the reaction Cu(acac)2* + H* → Cu(acac)* + Hacac* on Al-terminated θ-CuAl2(001) (Hacac: acetylacetone (enol), acac: acetylacetonate) was studied in optB88-vdW//rev-vdW-DF2 (remark: this method puts whole depositions too far uphill; the surface itself rearranges), where its reaction energy relative to isolated adsorbed species, without coadsorbate interactions equals -0.62 eV. Within hybrid DFT (HSE06), a defect pair of a nitrogen atom occupying an oxygen lattice site and a vacant oxygen site in alpha-aluminium oxide (total magnetization (μB): 0 for q = +3, 1 for q = +2, metastable minimum for q = +3) (remark: a lower electronic state was found; the carrier changes its orbital on the way; one vibration describes it poorly; such barriers missed their lab check, and real ones can be far lower) is found to have a classical hole capture barrier at charge +2 from the configuration coordinate diagram of 0.49 eV. a ferroelectric Pca2_1 Hf0.5Zr0.5O2(111) film sandwiched between Ru(0001) electrodes under short-circuit conditions (6 cation planes thick, ordered alloy, hcp Ru strained to fit the film, abrupt single-domain model, polarization counted from cubic fluorite, with Zr in place of all the outermost cations at its top interface, polarized away from the top interface) was studied in r2SCAN+rVV10 (remark: not checked against measurements), where its mid-film out-of-plane polarization as a fraction of the bulk value equals 109 %. the gas-phase proton-transfer reaction ZrCl3I + HI → ZrCl2I2 + HCl was studied in ωB97M-V//ωB97X-D3(BJ) (remark: this method missed its lab check on transition metals' reaction enthalpies), where its ΔH_rxn at 298 K equals 16.5 kJ mol⁻¹, its Gibbs free energy change for the reaction at 100 °C and 1 bar equals 17.4 kJ mol⁻¹, its Gibbs free energy change for the reaction at 200 °C and 1 bar equals 17.9 kJ mol⁻¹, its Gibbs free energy change for the reaction at 300 °C and 1 bar equals 18.5 kJ mol⁻¹ and its Gibbs free energy change for the reaction at 400 °C and 1 bar equals 19.1 kJ mol⁻¹. Within LAK on r2SCAN geometries, an O atom (bonded to 2 In and 1 Zn; 2.91 Å from the defect) at an O vacancy (charge 0; the missing O was bonded to 3 In and 1 Zn; nearest metals Zn at 1.8 Å, In at 1.8 Å, In at 2.5 Å, In at 2.7 Å and Zn at 3.8 Å) in a-InZnO (In:Zn = 2:1) (remark: such values missed their lab check; a learned potential made the glass) is found to have a ¹⁷O quadrupolar coupling constant C_Q of 5.11 MHz. Within rev-vdW-DF2, SiHI2/Si-terminated TaSi2(10-12) with an Br precoverage of 7.9 nm⁻² (in-plane cell area 1.53 nm²) (remark: the surface itself rearranges; the layer has a lower arrangement that the search missed; may include a further rebuilding of the surface) is found to have a shortest Si(adsorbate)–Si(surface) bond length of 2.39 Å, a maximum I–Si bond distance in the adsorbate of 2.50 Å and a Si-H bond length of the adsorbed species of 1.49 Å. Within rev-vdW-DF2, breakdown of OCCHCO already adsorbed on rhodium (100) into CHCO* and CO* (remark: this method missed its lab check) is found to have an intrinsic activation energy of the surface step, from the adsorbed reactant of 0.23 eV. An In atom (neighbours O at 2.12, 2.43 and 2.45 Å; H at 1.76 Å; nearest metal Zn at 3.09 Å; 1.69 Å from the defect) with the most spin in its sphere at an O vacancy with one H 2.7 Å away (charge 0; as H on metal; the missing O was bonded to 2 In and 1 Zn; the metals nearest to the vacant site are In at 1.7 Å, Zn at 2.1 Å, In at 2.2 Å, In at 3.1 Å and Zn at 3.7 Å) in a-InZnO (In:Zn = 1:1) was studied in DFT (r2SCAN) (remark: a learned potential made the glass; this form is never the stable one in HSE06), where its atomic s spin population ρs in the PAW sphere equals 0.070 electrons, its p-electron spin moment of the atom within its PAW sphere equals 0.128 electrons and its nd↑ − nd↓ in the atom's PAW sphere equals 0.003 electrons. Within DFT (r2SCAN), the Ga_Si defect near the interface of Si3N4 with the polar faces of Al0.25Ga0.75N (5.6 Å deep in a-Si3N4 beyond interface no. 1 (metal-polar Al0.25Ga0.75N(0001)), site bound to 4 N) (remark: one site in one model; the same calculation in HSE06 missed its lab check) is found to have an ε(0/-1) − E_VBM, Al0.25Ga0.75N of 1.13 eV. [Sn(SO4)(OH)(H2O)2]⁻ in aqueous solution (distorted seesaw, singlet, ligand bound by 1 sulfuryl O; ligand, in any protonation state: sulfate) was studied in ωB97M-V/SMD//B3LYP-D4 with no outer waters, where its ε_HOMO equals -9.475 eV, its LUMO energy (may be a diffuse state) equals 0.827 eV, its ΔE_solv (continuum model) equals -318.0 kJ mol⁻¹ and its dipole moment (origin at the center of mass) equals 14.36 D. A substitutional iridium impurity in carbon (space group Fd-3m) (charge 0, spin 1/2, about C3v symmetry, nucleus: C with 4 C at 1.52 to 1.55 Å, 4.01 Å from the atom with the most spin, mean of 3 alike) was studied in DD-PBE0 on HSE06 geometries, where its ¹³C isotropic hyperfine parameter a_iso equals 15.9 MHz, its ¹³C anisotropic hyperfine parameter b (A∥ = a + 2b) equals 1.41 MHz and its local spin population from Voronoi analysis equals 0.011 electrons. Sc on Ga's site next to interstitial N in wurtzite GaN (space group P63mc) (in its lowest form at each charge) was studied in hybrid DFT (HSE06) (remark: not checked against measurements), where its Ω_rel for q = -1 with EF at the valence-band maximum equals 16.4 Å^3, its Ω_rel for q = -1 with EF at the conduction-band minimum equals 10.3 Å^3, its gradient of formation energy against tensile biaxial strain, (001) plane, charge -1, p-type limit (EF at VBM) equals -390 meV/%, its minimum ∂E_form/∂ε over orientations, uniaxial tension along [100] with lateral relaxation, charge state -1, Fermi level at Ev equals -202 meV/% and its strain coefficient of the formation energy (tension positive) for uniaxial loading along [100] with free lateral relaxation, most positive over orientations, charge -1, Fermi level at EV equals -77 meV/%. Within rev-vdW-DF2, SiH2Cl2* → SiH2Cl* + Cl* on the Si-terminated MnP-type RhSi(011) surface (b < a < c setting) with 12.6 Si nm⁻² preadsorbed (in-plane cell area 1.58 nm²) (remark: this method missed its lab check on clean surfaces' barriers; the search may have missed a lower arrangement of the layer) is found to have an intrinsic activation energy of the surface step, from the adsorbed reactant of 0.55 eV and an Ea,app (from the gas-phase reactant) of 0.13 eV. a single Ga adatom on monolayer 1T-SnS2 was studied in transition-state theory on r2SCAN+rVV10 (remark: this method missed its lab check on barriers; may depend on the cell and k-mesh; only a scale, as the barrier is under 3 kT), where its hopping rate per path in the easiest direction at 400 °C equals 1.4e+11 s⁻¹. Within r2SCAN on HSE06 geometries, a rhenium atom occupying a zinc lattice site in B4 zinc(II) oxide (charge +2, spin 3/2, about Cs symmetry, nucleus: Zn with 4 O at 1.92 to 2.09 Å, 3.06 Å from the atom with the most spin, mean of 2 alike) is found to have an eQV_zz/h (⁶⁷Zn) of 29.9 MHz and a local spin population from Voronoi analysis of 0.011 electrons. O vacancy with added H near the amorphous Al2O3/amorphous SiO2 interface (2.6 Å into the a-Al2O3 from interface 1) was studied in HISS (remark: one site in one model; includes a wider rearrangement of the stack; an unsure charge correction; the same calculation in HSE06 missed its lab check), where its (+1/-1) charge transition level above the VBM of amorphous Al2O3 equals 5.46 eV.